DFT results

Compound; System; Method; Remark; ¹⁷O quadrupolar coupling constant C_Q [MHz]; Electric field gradient asymmetry parameter
low-density non-crystalline InGaZnO4 (mass density 4.75 g/cm³); O atom (bonded to 2 In and 1 Ga at 1.86 to 2.11 Å), undefected host, quenched structure no. 3; r²SCAN; "such values missed their lab check; a learned potential made the glass"; 4.95; 0.12